First-principles data

GGA-PBEsol gives zirconium titanate (ZrTiO4) in P-3m1 (remark: doubtful) a mean NN distance of 1.845 Å. GGA-PBE predicts that SnSi4C5 in I-4m2 (+2.25% [110]/[001] shear strain) has a mean NN distance of 1.926 Å, a shortest bond length from Sn to its first coordination sphere of 2.127 Å and a longest Sn bond length in the first coordination shell of 2.144 Å.